DFT results

1. ordered GaP<sub>0.75</sub>As<sub>0.25</sub> (#17), Ge on the As site, 1-in-4 replacement: r²SCAN (remark: doubtful) net spin magnetic moment per cell 0.222 Bohr magnetons, largest local spin magnetic moment μ<sub>spin</sub> 0.051 Bohr magnetons
2. Hf1 S3 Se1 Sn1 (#156), Sb on the S site (site 4 of 6), 1-in-18 replacement: rVV10 (remark: doubtful: the moment doesn't fit the electron count, so bands are partly filled on this k-mesh) net spin magnetic moment per cell 0.750 Bohr magnetons, largest local spin magnetic moment μ<sub>spin</sub> 0.169 Bohr magnetons
3. As1 Ga4 In2 P5 (#156), Cd on the Ga site (site 2 of 4), 1-in-16 replacement: GGA-PBEsol (remark: doubtful) net spin magnetic moment per cell 0.263 Bohr magnetons, largest local spin magnetic moment μ<sub>spin</sub> 0.021 Bohr magnetons
4. Li8 O6 Pt1 (#148), N on the O site, x_N = 16.7%: r²SCAN net spin magnetic moment per cell 1 Bohr magnetons, largest local spin magnetic moment μ<sub>spin</sub> 0.611 Bohr magnetons
5. potassium hexafluoroosmate(V) (#148), neutral missing F atom, 24-atom supercell: LDA net spin magnetic moment per cell 8 Bohr magnetons, largest local spin magnetic moment μ<sub>spin</sub> 2.004 Bohr magnetons
6. α-NiMoO4 (C2/m), Co substituting for Mo (site 2 of 2), 1 in 4: r²SCAN net spin magnetic moment per cell 11 Bohr magnetons, largest local spin magnetic moment μ<sub>spin</sub> 2.340 Bohr magnetons
7. Fe4 Ga1 Sc1 (#216), Nb on the Sc site, 1-in-4 replacement: HISS (remark: doubtful) net spin magnetic moment per cell 40.81 Bohr magnetons
8. Ac1 Fe1 H6 Na1 (#156), neutral H self-interstitial, 27-atom supercell: r²SCAN net spin magnetic moment per cell 1 Bohr magnetons, largest local spin magnetic moment μ<sub>spin</sub> 0.375 Bohr magnetons